[rev-vdW-DF2] Co6ZrSiGe5 (No. 187) (remark: doubtful: it includes the strain energy of another functional's geometry): E_form = -0.4 eV per atom